{"formula": "strontium ruthenium boride SrRuB", "sg": "P4/nmm", "xc": "r2SCAN+rVV10", "net spin moment [μB per atom]": 0.00}
{"formula": "intermetallic LiHf₂₀Ag₃Sn₁₂", "sg": "P-31m", "xc": "r2SCAN", "net spin moment [μB per atom]": 0.00}
{"formula": "trirutile MgO₆Ta₂", "xc": "r2SCAN+rVV10", "net spin moment [μB per atom]": 0.00}
{"formula": "vanadium copper carbide V₂CuC", "sg": "P6₃/mmc", "xc": "r2SCAN", "net spin moment [μB per atom]": 0.00}
{"formula": "rubidium strontium niobium oxide Rb₂SrNb₂O₇", "sg": "Fmm2", "xc": "r2SCAN", "net spin moment [μB per atom]": 0.00}
{"formula": "strontium copper zinc oxide Sr₇Cu₈ZnO₁₆", "sg": "Cm", "xc": "HSE06", "net spin moment [μB per atom]": 0.00}
{"formula": "alpha-Mn₂O₄Si", "xc": "r2SCAN+U", "net spin moment [μB per atom]": 0.00}
{"formula": "hafnium zirconium carbide Hf₃ZrC₂", "sg": "R-3m", "xc": "r2SCAN+rVV10", "net spin moment [μB per atom]": 0.00}
{"formula": "TiNiSi-type GeMnNi", "xc": "r2SCAN", "remark": "the magnetic order is undecided", "net spin moment [μB per atom]": 1.11}
{"formula": "potassium manganese oxide K₂MnO₃", "sg": "Cmcm", "xc": "r2SCAN", "net spin moment [μB per atom]": 0.00}
{"formula": "Mg2In2Se4S", "sg": "P-3m1", "xc": "HSE06", "net spin moment [μB per atom]": 0.00}
{"formula": "MgPd7Si2", "sg": "I4/mmm", "xc": "r2SCAN", "net spin moment [μB per atom]": 0.00}